low-cristobalite SiO2(101) (single-silanol coverage: 4.9 nm⁻²), band of the bend of OH bonded to Si (one mode per cell) at the reacting site after the step O-HfCl3* + H2O → O-HfCl2(OH)* + HCl (earlier: HfCl4 binds at O-H and loses Cl as HCl), simulation cell of 1.6 nm²
functional: PBEsol
remark: such values missed their lab check in r2SCAN+rVV10; the product may have lower forms
harm. freq.: 869 cm-1

Ta2N in P-31m, interstitial Be
functional: PBEsol on r²SCAN geometries
remark: not checked against measurements
E_sol(Be) vs. bulk Be: 2.26 eV

layered hexagonal (held flat) AlN with Zn on 4.17% of the cation sites and Ge on 4.17% of the cation sites, stress-free, one quasi-random Al44Zn2Ge2N48 cell
functional: r2SCAN
remark: the same calculation in HSE06 missed its lab check
calculated bandgap (counting any defect levels): 3.33 eV

Pca2₁ HfO2 with Sc on 12.5% and Mo on 6.25% of the cation sites, cell relaxed to zero stress, single Hf26Sc4Mo2O64 SQS, all units switched together through Pbcm, oxygen penetrating the cation planes
functional: r²SCAN+rVV10
remark: this method missed its lab check; real films switch at far lower fields
intrinsic coercive field for forward switching, from the steepest slope of the energy path: 18.4 MV/cm
backward intrinsic coercive field (maximum-slope estimate from the switching path): 18.4 MV/cm

monolayer of MoS2, one impact of a neutral 25 eV Ne atom, incident along the normal, aimed at a point 0.1 Å from the highest Mo atom, on a line that passes 1.77 Å from S at the top and 1.80 Å from S at the top, slab at 0 K, depths below the host's highest atom, negative above it
functional: r²SCAN molecular dynamics
remark: one trajectory, not a mean
nearest-neighbor distance dNN of the projectile at 0.8 fs: 3.24 Å
nearest-neighbor distance dNN of the projectile at 5 fs: 2.72 Å
nearest-neighbor distance dNN of the projectile at 9.3 fs: 2.27 Å
nearest-neighbor distance dNN of the projectile at 13.8 fs: 1.96 Å
nearest-neighbor distance dNN of the projectile at 19.2 fs: 1.72 Å
nearest-neighbor distance dNN of the projectile at 24.5 fs: 1.46 Å

AlN, C_N–Zr_Al, charge +1, spin 1/2, about C3v symmetry, nucleus: Zr with 3 N at 2.04 Å and 1 C at 2.10 Å, part of the defect, 2.1 Å from the atom with the most spin
functional: HSE06
f component of the site's PAW-sphere spin magnetisation: 0.002 electrons

Pb_Ga point defect in suspended monolayer GaS
functional: rev-vdW-DF2
remark: a lower bound, as the guest's own compounds aren't counted; not checked against measurements
neutral dopant formation energy in Ga-rich conditions with fcc Pb as the dopant reference: 2.11 eV
neutral dopant formation energy in S-rich conditions with fcc Pb as the dopant reference: 0.83 eV

AsGa, Rh_Ga center, overall spin moment 2 μB when the defect charge is 0, 3 μB when it is -1
functional: HSE06
remark: the spin is unsure
(0/-) acceptor level above the valence band: 0.66 eV
(0/-) acceptor level below the conduction band: 0.69 eV

a-In-Ga-O (cation ratio In:Ga = 1:5), O atom (bonded to 1 In and 2 Ga; 3.22 Å from the defect) at interstitial H (charge -1; as H on metal; nearest metals Ga at 1.6 Å, Ga at 2.3 Å, Ga at 2.4 Å, Ga at 2.8 Å and Ga at 3.0 Å)
functional: r2SCAN
remark: not checked against measurements; a learned potential made the glass; usually not the lowest form at this charge; without the cell's charged background, about 0.2 eV higher per unit of positive charge; with the core hole its sign may differ
O 1s BE shift (initial state only) vs. mean O BE of the defect-free film: -0.22 eV
O 1s binding energy shift without final-state effects, relative to the same atom in the absence of the defect: -0.10 eV

polar orthorhombic (Pca21) Hf0.5Zr0.5O2 with Ba on 6.25% of the cation sites and compensating vacancies on 3.12% of the O sites, εxx = εyy = -2% referred to the polar phase's (111) plane, this phase's own lowest-energy orientation, one SQS realization, Hf15Zr15Ba2O62
functional: r²SCAN+rVV10
remark: not checked against measurements
calculated bandgap (counting any defect levels): 4.29 eV

non-crystalline In–Ga–Zn oxide with [In]:[Ga]:[Zn] = 3:2:1, Zn atom (bonded to 4 O; 3.80 Å from the defect) at an O vacancy holding one H (charge -1; as H on metal; the missing O was bonded to 2 In, 1 Ga and 1 Zn; nearest metals Ga at 2.1 Å, In at 2.1 Å, Zn at 2.5 Å, In at 2.5 Å and In at 3.6 Å)
functional: HSE06 on r²SCAN geometries
remark: such values missed their lab check; a learned potential made the glass; metals trap two of the electrons, and in HSE06 such forms are almost never as stable as charge +1; includes a lasting rearrangement of the glass
⁶⁷Zn quadrupole coupling constant (C_Q): 36.1 MHz

beta-N4Si3, Hf_Si–P_Si, q = -3
functional: r2SCAN
remark: such values missed their lab check
initial-state N 1s core-level binding energy shift relative to the pristine crystal for an atom 1.8 Å from the defect center: -3.45 eV
initial-state N 1s core-level binding energy shift relative to the pristine crystal for an atom 2.0 Å from the defect center: -0.61 eV
nitrogen 1s initial-state core-level shift (CLS) in binding energy with respect to the pristine crystal, for the one atom with the lower value among 2 inequivalent types 2.4 Å from the center of the defect: -2.24 eV
initial-state chemical shift of the nitrogen 1s binding energy, referenced to the perfect lattice, for the atom with the higher value of 2 distinct kinds lying 2.4 Å from the centre of the defect: -2.16 eV
initial-state Si 2p core-level binding energy shift relative to the pristine crystal for an atom 2.7 Å from the defect center: -1.61 eV
initial-state N 1s core-level binding energy shift relative to the pristine crystal for an atom 2.7 Å from the defect center: -1.14 eV

rutile GeO2, Tc_Ge center, charge 0, spin 3/2, about D2h symmetry, nucleus: O with 3 Ge at 1.87 to 1.92 Å, 3.46 Å from the atom with the most spin, mean of 4 alike
functional: r²SCAN on HSE06 geometries
remark: in a test radical the isotropic part was over 25% off the all-electron value
¹⁷O isotropic hyperfine coupling constant: -2.21 MHz
anisotropic ¹⁷O hyperfine coupling constant b (A∥ = a + 2b): -0.30 MHz

a-In-Zn-O (cation ratio In:Zn = 1:3), Zn atom (bonded to 4 O; 3.00 Å from the defect) at interstitial H (charge +1; as a hydroxyl; nearest metals Zn at 2.4 Å, Zn at 2.4 Å, Zn at 2.5 Å, Zn at 2.5 Å and In at 3.0 Å)
functional: HSE06 on r²SCAN geometries
remark: such values missed their lab check; a learned potential made the glass; includes a lasting rearrangement of the glass; the sign means little, as η is near 1
⁶⁷Zn quadrupole coupling constant (C_Q): -25.7 MHz

surface reaction CH3OH_ads → CH3_ads + OH_ads on Mo(110) with a Cl precoverage of 8.9 × 10¹⁴ atoms/cm², A = 1.12 nm²
functional: rev-vdW-DF2
remark: this method missed its lab check on clean surfaces' barriers; the layer rearranges into a higher form than its reference, and a lower one may exist
ETS − EIS, with the adsorbed reactant as initial state: 1.60 eV
ETS − E(separately adsorbed products): 1.94 eV
ETS relative to the gas-phase reactant: 1.40 eV

aqueous conversion of [Ce(C6H4NO2)(H2O)7]²⁺ (capped square antiprismatic, doublet, ligand bound by 1 carboxyl O and 1 ring N) to [Ce(C6H4NO2)(H2O)8]²⁺ (capped square antiprismatic, doublet, ligand bound by 1 carboxyl O), balanced by liquid water; ligand, in any protonation state: picolinate
functional: ωB97M-V/SMD//B3LYP-D4 with no outer waters
remark: not checked against measurements
Gibbs energy change under standard-state conditions at 25 °C: 12.4 kJ mol⁻¹

zircon-type HfO4Si, La_Hf–P_Si, q = 0
functional: r2SCAN
mean QTAIM charge q(O) of 2 atoms 1.4 Å from the centre of the defect: -1.50 e
mean QTAIM charge q(O) of 2 atoms 2.5 Å from the centre of the defect: -1.49 e
mean QTAIM charge q(O) of 2 atoms 2.8 Å from the centre of the defect: -1.48 e
mean QTAIM charge q(O) of 2 atoms 2.9 Å from the centre of the defect: -1.49 e
mean QTAIM charge q(O) of 2 atoms 3.8 Å from the centre of the defect: -1.50 e
net Bader charge of one hafnium atom located 4.5 Å from the centre of the defect: 2.73 e

P42/nmc tetragonal HfO2 containing 12.5% yttrium and 6.25% tungsten on the metal sites, zero stress, one Hf26Y4W2O64 special quasirandom structure (SQS)
functional: HSE06
remark: not checked against measurements; the tetragonal cell is distorted, and is tetragonal only on average
mean high-frequency relative permittivity: 4.44

hydroxylated m-HfO2(-111) slab with 2.3 singly coordinated and 2.3 bridge-bonded OH groups per nm² of surface, Cl atom (in Cl5W; bonded to W, and to Hf of the surface) of reacted WCl6 (split into Cl5W (on Hf and O) and Cl (on Hf)), 0.76 nm⁻² coverage
functional: HSE06 ΔSCF on r²SCAN+rVV10 geometries
remark: not checked against measurements; other products may be lower
chemical shift ΔEb of the chlorine 2p3/2 binding energy relative to chlorine bonded to tungsten in WCl6 vapour: -1.63 eV

a-Ga-Zn-O (cation ratio Ga:Zn = 1:5), O atom (bonded to 1 Ga and 2 Zn; 3.36 Å from the defect) at interstitial H (charge -1; as H on metal; nearest metals Zn at 1.7 Å, Zn at 1.8 Å, Zn at 2.9 Å, Zn at 3.0 Å and Ga at 3.1 Å)
functional: r2SCAN
remark: such values missed their lab check; a learned potential made the glass; usually not the lowest form at this charge
nuclear quadrupole coupling constant C_Q of ¹⁷O: 4.16 MHz
quadrupolar asymmetry parameter ηQ: 0.55

a-La2Si2O7, reaction La-O + H2 → La-H + H-O of one molecule with one La-O bond, at one 2.36 Å bond picked for a low transition state and for a low product, with the attacked La bonded to 7 O, and the leaving O to 3 La at angles of 109° and 110° to the bond, before the molecule comes
functional: r²SCAN+rVV10
remark: a learned potential made the glass
net atomic charge on the attacked La (Bader): 2.18 e
Bader charge of the leaving oxygen: -1.33 e

non-crystalline In–Ga–Zn oxide with [In]:[Ga]:[Zn] = 10:1:1, O atom (bonded to 2 In and 1 Ga at 1.85 to 2.20 Å), quenched sample no. 7, free of defects
functional: r2SCAN
remark: such values missed their lab check; a learned potential made the glass
nuclear quadrupole coupling constant C_Q of ¹⁷O: 5.25 MHz
quadrupolar asymmetry parameter ηQ: 0.65

fluorinated β-Ga2O3(010), with 2.9 terminal F and 8.7 bridging F per nm², band of the antisymmetric Ga-F stretch of F bonded to two Ga (4 modes per cell), simulation cell of 1.4 nm²
functional: PBEsol
remark: not checked against measurements; rough, from few k-points
infrared band strength per cell, summed over the two in-plane axes: 420 km/mol

AlGaSb2 in P-4m2, no. 115, Ta_i center, ordered alloy
functional: r²SCAN+rVV10
QTAIM charge of the Ta atom with the defect in the +2 charge state: 0.74 e
QTAIM charge of the Ta atom with the defect in the +1 charge state: 0.65 e
QTAIM charge of the Ta atom with the defect in the 0 charge state: 0.56 e